transition-state theory on r2SCAN+rVV10 (no better than guessing on published processes) gives the initial uptake of (ethylcyclopentadienyl)(pyrrolyl)ruthenium after the inhibitor (dimethylamino)trimethylsilane (100 Pa; a layer with a one-molecule gap in each cell wherever it stays, which leaves SiOCH with none) on uncovered Cu(111) compared with a SiOCH surrogate, methylated amorphous SiO₂ carrying 2.8 Si-bound CH₃ and 1.4 OH per nm² (p_precursor = 10 Pa) (remark: this method missed its lab check on sticking probabilities; first steps on ideal surfaces, not a film's selectivity; one patch of a glass that a learned potential made; the limits are for a further step that takes 1 s or no time; the slab may have a lower form; this approach missed its lab check on selectivity; uptake on Cu(111) may be too high) a minimum log10 ratio of the uptake rate on Cu(111) to that on SiOCH at 250 °C of 8.4 and an upper bound of log_10(r_Cu(111)/r_SiOCH), r = uptake rate, at 250 °C of 11.4.